r²SCAN gives Sb substituting for Si at the Σ5 (310)[001] symmetric tilt grain boundary in fluorite NiSi2 (substituting on the most compressed Si site, one solute atom per 0.92 nm²) (remark: not checked against measurements) a solute segregation energy, referenced to a substitutional site in bulk NiSi2 (negative values favour segregation) of 0.12 eV.